Computed values

tetragonal LaRhGa (space group P4/nmm), (100) facet, 4.3 Å thick by WC (remark: doubtful: it includes the strain energy of another functional's geometry) → specific surface energy 1.21 J m⁻²
cubic PtIn$_2$ (space group Fm$\bar{3}$m), W atom occupying a Pt lattice site (WPt), 1/8 substitution by PET-OMAD-S (machine-learned potential) → ΔE$_{sub}$ 4.51 eV